Calculated properties

1. interstitial H in a non-crystalline In-Sn-Zn mixed oxide (In:Sn:Zn = 1:1:1 by moles of metal), sample average: HSE06 (remark: a learned potential made the glass; not checked against measurements; the RPA puts such levels lower in energy) energy below the CB edge at which the formation energies of the most stable +1 site and the most stable -1 site cross (hydride only for charge -1) -1.25 eV
2. gaseous SnH2(NHMe2), name: (dimethylamine)dihydridotin: binary-encounter-Bethe (BEB) theory on Hartree-Fock orbitals with an ωB97M-V threshold (remark: this method missed its lab check) maximum of the total ionization cross section σ$_{ion}$(E) for electron collisions 13.3 Å²
3. H-adsorbed Ru(10$\bar{1}$0) (θ = 6.5 H/nm², initially adsorbate-free surface), reaction 1/2 H2(g) → H(surface), lateral cell area of 0.92 nm²: RPBE//r2SCAN+rVV10 (remark: r2SCAN+rVV10 missed its lab check; its electronic state is in doubt; r2SCAN+rVV10's magnetism here may be an artefact) mean energy change of the reaction on going from zero to this coverage -0.44 eV, incremental reaction energy, averaged from 4.4 per nm² up to this coverage -0.46 eV
4. the reactant complex of the gas-phase ligand exchange SiF4 + Si(CH3)3(N(CH3)2) → SiF3N(CH3)2 + SiF(CH3)3, singlet: ωB97X-D3(BJ) S$_{rel}$ (298 K, 1 bar, separated reactants as zero) -194.8 J/(mol K), Σq_Hirshfeld (atoms of reactant 1) -0.28 e
5. HfO2 [Pca21], C on O's site next to a vacancy of O, charge +1, spin 1/2, on the O site with 4 Hf at a mean 2.18 Å and the O site with 4 Hf at a mean 2.18 Å, about C1 symmetry, nucleus: Hf with 5 O at 2.04 to 2.20 Å and 1 C at 2.18 Å, 2.18 Å from the atom with the most spin: PBEsol on HSE06 geometries (remark: this charge is never the stable one; the electron may be partly the host's own; the isotropic part lacks core polarization) isotropic hyperfine coupling constant of ¹⁷⁷Hf -17.7 MHz, ¹⁷⁷Hf dipolar HFC A$_{dip}$ (A∥ = A$_{iso}$ + 2A_dip) 0.94 MHz
6. Ti5Si3 [P63/mcm], interstitial Fe: PBEsol on r2SCAN geometries (remark: not checked against measurements) solution energy of Fe relative to bulk Fe 0.81 eV
7. clean Ta(110), Cl atom (bonded to 4 Ta of the surface) of reacted WCl5 (split into ClW (on Ta) and 4 × Cl (on Ta)), coverage 0.81 × 10¹⁴ cm⁻²: r2SCAN ΔSCF on r2SCAN+rVV10 geometries (remark: not checked against measurements; other products may be lower) BE(Cl 2p3/2) + Φ(adsorbate-free surface) − BE(Cl 2p3/2, Cl bonded to H in HCl gas) -2.61 eV, Cl 2p3/2 BE shift, initial-state part (adsorbate-free surface WF added, reference: Cl bonded to H in gas-phase HCl) 1.65 eV, electronic relaxation part of the work-function-corrected chlorine 2p3/2 XPS shift vs. Cl attached to H in HCl vapour (Φ of the adsorbate-free surface added) -4.26 eV
8. amorphous In-Ga-Zn-O (In:Ga:Zn = 5:1:3), In atom (with a share of the trapped electrons; neighbours O at 2.08, 2.25 and 2.37 Å; nearest metal Zn at 2.81 Å; 2.73 Å from the defect) at interstitial H (charge -1; as a hydroxyl; nearest metals In at 2.3 Å, Zn at 2.5 Å, In at 2.5 Å, In at 2.7 Å and Zn at 3.0 Å): r2SCAN ΔSCF (remark: not checked against measurements; a learned potential made the glass; metals trap two of the electrons, and in HSE06 such forms are almost never as stable as charge +1; includes a lasting rearrangement of the glass; without the cell's charged background, about 0.2 eV higher per unit of positive charge) In 3d core-level shift (CLS) from the mean In binding energy in the pristine film -0.06 eV
9. β-Si3N4(0001) with 6.0 NH2 and 6.0 NH per nm², band of the symmetric C-H stretch of CH3 bonded to N (3 modes per cell) at the reacting site before the step N-Hf(NH2)(NMe2)2* + NH3 → N-Hf(NH2)2(NMe2)* + HNMe2 (earlier: Hf(NMe2)4 binds at N-H and loses NMe2 as HNMe2, then NH3 replaces the grafted group's NMe2 with NH2, releasing HNMe2), 1.5 nm² cell: r2SCAN+rVV10 (remark: such values missed their lab check in r2SCAN+rVV10) harmonic freq. (intensity-weighted avg.) 2903 cm-1, fundamental frequency in the Morse oscillator model 2768 cm-1, harmonic band position after H → D exchange 2088 cm-1
10. Ga dangling bond back-bonded to three N atoms near the HfO$_{2}$/GaN(0001) interface, 0.7 Å into the GaN from interface 1, the Ga face, (0001), of GaN against HfO2, total charge 0, reaction: Ga• + HF → Ga-F + H: HISS (remark: one path at one site in one model; the released atom ends up bonded, not free; not checked against measurements) forward activation energy 0.73 eV
11. Al-site In near the a-Al$_{2}$O$_{3}$/a-InGaZn$_{4}$O$_{7}$ interface, interface 2, depth 1.7 Å into a-Al$_{2}$O$_{3}$, 5 oxygen neighbors: HISS (remark: one site in one model; shallow levels aren't counted) stable charge state across the a-InGaZn$_{4}$O$_{7}$ band gap 0.00 e
12. W diffusion along the Σ17 (530)[001] symmetric tilt grain boundary in bcc Mo: RPBE (remark: the same calculation in r2SCAN missed its lab check) E$_{m}$ of the W–vacancy complex on Mo sites, ∥ [001] 1.53 eV, E$_{m}$ of the W–vacancy complex on Mo sites, ∥ [3$\bar{5}$0] 1.53 eV, E$_{m}$^[001] (W interstitial/interstitialcy) 1.08 eV
13. bare Si0.5Ge0.5(100), with buckled dimers (p(2×2)), surface Ge atom (bonded to Si and 3 Ge, and to W of the adsorbate; 1.7 Å below the adsorbate-free surface's top heavy atom) beside reacted WF6 (split into F5W (on Ge and Si) and F (on Si)), coverage 0.82 per nm²: r2SCAN on r2SCAN+rVV10 geometries (remark: one random arrangement of the alloy; other products may be lower; less sure, as electrons probably drifted into a level that the hole pulls down) Q$_{Bader}$ of Ge (final state, incl. core-hole charge) -0.64 e
14. S-substituted polar orthorhombic HfO$_{2}$ (Pca2_1) with S on 6.25% of the anion sites, Hf$_{32}$O$_{60}$S$_{4}$ supercell, zero stress: r2SCAN+rVV10 mean static relative permittivity at constant strain 24.4, low-frequency dielectric constant along [100], the long axis, at constant strain 20.7, static relative permittivity ε$_{r}$ along the b axis at constant strain 24.0, ε$_{c}$ at fixed strain (static, polar axis) 28.6
15. IrAl$_{3}$ [P6$_{3}$/mmc], Na$_{3}$As-type crystal, [2$\bar{1}$$\bar{1}$0] tensile test, cell otherwise free to relax: RPBE tensile stress (true) at 1% extension 0.75 GPa, tensile stress (true) at 2.5% extension 2.26 GPa
16. bilayer of α-In2Se3-type In2S3 (fourfold side down) on α-In2Se3-type In2S3 (fourfold side up) sliding from AcBbA BaAcB to AcBbA CbBaC stacking, bottom-up stacking notation, uppercase anions: rev-vdW-DF2 (remark: not checked against measurements; a layer's own planes slip at some shifts, so it may keep its form only by symmetry; this method probably binds layers somewhat too strongly) interlayer binding energy (in AcBbA CbBaC stacking) 15.73 meV/Å²
17. anatase TiO$_{2}$(001) surface hydroxylated with 4.7 singly coordinated (terminal) OH per nm², reaction O-Ti(NMe2)3* + O3 → O-Ti(NMe2)2(NMeCH2-OOOH)* (oxidant's insertion; following O-H* + Ti(NMe2)4 → O-Ti(NMe2)3* + HNMe2; the grafted Ti is bonded to one O of the surface), 1.28 nm² slab cell: r2SCAN+rVV10 (remark: not checked against measurements; the starting surface has a lower form) reaction energy relative to the separated reactants -2.54 eV
18. Si(100)-(2×1):H with one H per dimer atom, etch step (*Si)2(*SiH)SiH + Br(g) → (*Si)2(*SiH)Si• + HBr(g) (Br• taking H), periodic slab with a lateral area of 1.18 nm²: HSE06-D3(BJ)//r2SCAN+rVV10 with a ωB97M-V cluster correction (remark: r2SCAN+rVV10 missed its lab check on barriers; a barrierless path may exist; a lower path may exist; semilocal DFT tends to lower or remove radicals' barriers; the saddle may be that of another motion) E$_{act}$ (measured from the beginning of the reaction pathway) -0.01 eV
19. gas-phase ligand-exchange reaction SnCl$_{2}$ + SiH$_{2}$I$_{2}$ → SnClI + SiH$_{2}$ClI: PBE0-D3(BJ)//ωB97X-D3(BJ) (remark: not checked against measurements) ΔH of reaction at 298 K -26.4 kJ mol⁻¹
20. amorphous Ga2O3, O atom (bonded to 3 Ga; 3.33 Å from the defect) at an O vacancy (charge +2; the missing O was bonded to 4 Ga; nearest metals Ga at 2.1 Å, Ga at 2.1 Å, Ga at 2.3 Å, Ga at 2.4 Å and Ga at 3.1 Å): r²SCAN (remark: such values missed their lab check; a learned potential made the glass) C_Q(¹⁷O) 4.39 MHz, EFG asymmetry parameter η 0.56
21. w-aluminum nitride, $\mathrm{Ge_{Al}}$-$\mathrm{Ge_{Al}}$ pair, Q = -1, S = 1/2, point group ~Cs: r2SCAN on HSE06 geometries (remark: this charge is never the stable one) summed spin population Σρ(Al) 0.12 electrons, summed spin population Σρ(Ge) 0.37 electrons, summed spin population Σρ(N) 0.51 electrons
22. TiSi$_{2}$ (titanium disilicide) [Fddd], free-standing (111) slab, 0.87 nm thick,, shortest axis a, longest axis c, slab of 14 atomic planes terminated by Si on both sides, cut 0.28 Å above the next Si plane, top face carrying an ordered F layer at 4.4 atoms nm⁻², at 300 K with current in the [1$\bar{1}$0] direction: r²SCAN (remark: not checked against measurements) conductance per unit width in the ballistic limit 4.03 G₀/nm, Sharvin conductance per unit cross section G$_{Sh}$/A 0.359 ×10¹⁵ S/m², ballistic conductance per unit area normalised by its bulk value 0.578, CRTA conductivity divided by the bulk value at identical τ 0.309
23. aqueous-phase HF attack cleaving the Ge–N linkage of the GeF$_{3}$-NH$_{2}$ cluster representing an oxidized germanium nitride surface, 3 extra explicit H2O, [etchant] = 1 M, associative pathway: ωB97M-V/C-PCM//B3LYP-D4 (remark: this method missed its lab check) largest free energy barrier at 25 °C measured from the reactants or any preceding minimum 96.2 kJ mol⁻¹, log10 of the Eyring rate constant per bond (s⁻¹) at 25 °C and 1 M etchant -4.1
24. amorphous In-Ga oxide (In:Ga = 1:1), O atom (neighbours Ga at 1.84 Å (which has 4 O), Ga at 1.88 Å (3 O), In at 2.17 Å (6 O); 2.49 Å from the defect) at an O vacancy (charge 0; the missing O was bonded to 1 In and 2 Ga; nearest metals Ga at 1.5 Å, In at 1.6 Å, Ga at 2.6 Å, Ga at 3.3 Å and In at 3.4 Å), 1 eV broadening, energy scale calibrated to ZnO's measured peak: LAK with a full core hole on r2SCAN geometries (remark: such values missed their lab check; a learned potential made the glass) photon energy at which the O K-edge absorption cross section first reaches 0.25 Mb 532.18 eV, intensity-weighted mean energy of the O K-edge absorption (528–548 eV) 538.78 eV, O K-edge XANES peak energy (peak 1 of 2) 534.3 eV, O K-edge NEXAFS peak energy (2nd peak out of 2) 539.3 eV
25. interstitial carbon close to the interface of Al$_{2}$O$_{3}$ with the (0001) face of 4H-SiC, 0.7 Å into the amorphous Al2O3 from interface 1, the Si face, (0001), of 4H-SiC against Al2O3, bonded to 1 C + 3 Si at charge +2, bonded to 4 Si at charge -2: HSE06 (remark: one site in one model; a metastable level; includes a wider rearrangement of the stack; the defect moves or rebonds away from this site; its depth differs with its charge; this method missed its lab check) +1/0 trap level above the valence band edge of 4H-SiC 1.09 eV, E$_{CBM}$ − ε(+1/0) in 4H-SiC 2.04 eV, E$_{t}$ − E$_{v}$ (+1/0), a-Al$_{2}$O$_{3}$ 2.68 eV, trap depth below the conduction band of amorphous Al$_{2}$O$_{3}$, +1/0 transition 2.76 eV
26. AuAl$_{2}$ (purple gold) [Fm$\bar{3}$m], V_Au–S complex, S coordinated by 8 Al: r²SCAN (remark: rough, from a coarse k-mesh) V$_{rel}$ -1.0 Å³
27. ZB indium(III) phosphide, $\mathrm{N_{P}}$-$\mathrm{H_{i}}$ pair, charge 0, C3v symmetry, local vibrational mode: the 3rd highest of 4, 2-fold degenerate: r²SCAN H→D isotope shift of the defect's harmonic vibrational frequency -11.4 cm-1, ratio of harmonic wavenumbers before and after replacing the H atom in the defect with deuterium 1.027, isotopic shift in harmonic frequency on replacing the defect's ¹⁴N with ¹⁵N -13.3 cm-1
28. the reaction cyclo[CCCH2CH2CH(O)CCH2CH]* → cyclo[CCCH2CH2CH(O)CCHCH]* + H* on Ir(100): r2SCAN+rVV10//rev-vdW-DF2 (remark: the same calculation in rev-vdW-DF2 missed its lab check) activation energy (E$_{a}$) relative to the adsorbed reactant state 0.60 eV
29. amorphous SiO$_{2}$ (1.4 free OH per nm²), reaction Si(CH3COO)* + CH3COOH(g) → Si(CH3COO)2* + H* (on O) at a top Si atom (originally bonded to 4 O), lateral cell area of 1.45 nm²: HSE06-D3(BJ)//r2SCAN+rVV10 (remark: not checked against measurements; a state may be metastable; another Si also takes a fifth neighbour, which the equation doesn't show; one patch of a glass that a learned potential made; the site is in a strained three-membered ring; the surface is metastable, as it has a lower form) reaction energy ΔE for taking up the ligand -0.60 eV
30. La-for-Hf substitution in amorphous HfO$_{2}$ and amorphous SiO$_{2}$ sandwiched between TiN(001) electrodes with 1.7 extra O per nm², 5.9 Å from the electrode's outer plane at interface 1 (with the amorphous HfO2), in the amorphous HfO2, at a site bonded to 7 O, 8.6×10¹³ per cm²: r²SCAN (remark: one site in one model; includes another atom's leaving its site; includes a wider rearrangement of the stack; not checked against measurements) formation energy for an electron chemical potential equal to the electrode Fermi level, using double-hcp La and hcp Hf as elemental references -1.23 eV
31. O-site N near the a-SiO$_{2}$/a-InGaZnO$_{4}$ interface, interface 1, depth 5.5 Å into a-SiO$_{2}$, 2 silicon neighbors: HSE06 (remark: one site in one model; a metastable level; includes a wider rearrangement of the stack; not converged with the cell's size; an unsure charge correction; this method missed its lab check; includes rebonding) 1D configuration coordinate offset ΔQ, charge states +4/+3 14.5 amu^½ Å
32. amorphous InZnO_x (In/Zn = 1/5), H atom (of a hydroxyl; nearest O at 0.982 and 1.84 Å; its O has Zn at 1.93 Å (which has 4 O), Zn at 1.97 Å (4 O)) at interstitial H (charge +1; as a hydroxyl; nearest metals Zn at 2.4 Å, Zn at 2.6 Å, Zn at 2.6 Å, Zn at 2.8 Å and Zn at 2.9 Å): LAK on r2SCAN geometries (remark: such values missed their lab check, which had only other elements; a learned potential made the glass; includes a lasting rearrangement of the glass) ²H quadrupolar coupling constant (C_Q) 0.239 MHz, EFG asymmetry parameter η 0.05